Simulation summary

2H-WS2 (P63/mmc), N on S's site next to a vacancy of W
functional: r2SCAN
lowest energy found relative to the nearest pair (charge -1, 3.96 Å apart): -0.45 eV
lowest energy found relative to the nearest pair (charge -1, 5.06 Å apart): -0.76 eV

alpha-quartz SiO2 (P3221), Mg on Si's site next to S on O's site
functional: HSE06
remark: shallow levels aren't counted
lowest stable charge: -2 e

Y6Al2O (Fm-3m), (111) surface, ending in O over Y3Al
functional: r2SCAN
work function: 3.49 eV

CdBeTe2 (110) (I-42d), terminated by Te over CdBe, from the bulk band edges
functional: HSE06
ionization potential: 5.69 eV

Cu2InAlSe3S (01-1) (P1), terminated by Cu over S, from the bulk band edges
functional: r2SCAN
electron affinity: 4.38 eV

Ca4MgTe5 (R-3m), (0001) surface, ending in half a plane of Mg over Te, from the bulk band edges
functional: r2SCAN+rVV10
ionization potential: 4.76 eV

alpha-iron tetraphosphide (131), terminated by 7 P over 5 P
functional: r2SCAN
tensile surface stress averaged over directions: 0.7 N/m

Co3CuN (Pm-3m), (110) surface, ending in half a plane of Co over CoCuN
functional: r2SCAN
surface energy: 2.19 J/m²

B3 beryllium telluride, Vac_Te center
functional: r2SCAN with HSE06 band edges
remark: further charges may be stable
emission width at 300 K (hole capture at charge 0): 0.47 eV

Sr2Si5N8 (010) (Pmn2_1), terminated by Si over 2 N, from the bulk band edges
functional: HSE06
ionization potential: 4.82 eV

YAu2Si2 (101) (I4/mmm), terminated by a half-occupied layer of Y over Au
functional: r2SCAN
outer atoms move out from slab middle (Y): -0.41 Å

KCa4(BO3)3 (Ama2), H_i center, in the growth that favours it most
functional: r2SCAN with HSE06 band edges
formation energy with Fermi level at valence band top (charge +1): -1.89 eV
formation energy with Fermi level at valence band top (charge -1): 5.63 eV